Formula & System & Method & Shorter of the two new Si-O bond lengths in the product [Å] & Equilibrium length of the longer new Si-O bond in the product [Å] \\
\hline
(2×1) Si(100) with one hydrogen atom chemisorbed on each atom of the surface dimers & etch step (*Si)2(*SiH)SiH + H2O2(g) → (*Si)(*SiH)SiH(OH) + *Si(OH) (H2O2 breaking the Si-Si back bond; biaxially strained by +2%), 1.23 nm² surface cell & r²SCAN+rVV10 & 1.68 & 1.70 \\